First-principles data

wurtzite AlN(0001) film sandwiched between Co-terminated CoAl(001) electrodes under short-circuit conditions, 8-cation-layer film, CoAl electrodes (CsCl structure) strained to the film's lattice, monodomain, sharp interfaces by r2SCAN+rVV10 (remark: not checked against measurements) → fraction of the bulk out-of-plane polarization retained at the center of the film 99 %
tetragonal (P4mm) BaTiO3(001) sandwiched between short-circuited Rh(001) electrodes, 16 cation planes thick, ending in TiO2 below and BaO above, fcc Rh strained to fit the film, abrupt single-domain model, polarized toward the top interface by r2SCAN+rVV10 (remark: not checked against measurements) → fraction of the bulk out-of-plane polarization retained at the center of the film 107 %
wurtzite Al0.67Sc0.33N(0001) film sandwiched between Ti-terminated TiN(111) electrodes under short-circuit conditions, 8 cation planes thick, ordered alloy with zigzag chains of the rarer cation, rock-salt TiN strained to fit the film, single domain, with 1/3 N added for each outermost cation at its top interface, polarized toward the top interface by r2SCAN+rVV10 (remark: not checked against measurements; the electrode is strained by up to 5.6%) → fraction of the bulk out-of-plane polarization retained at the center of the film 105 %
short-circuited V(110)/wurtzite AlN(0001)/V(110) capacitor, MFM stack with abrupt interfaces, single-domain FE of 8 cation layers, BCC vanadium strained to the FE lattice by r2SCAN+rVV10 (remark: not checked against measurements) → fraction of the bulk out-of-plane polarization retained at the center of the film 102 %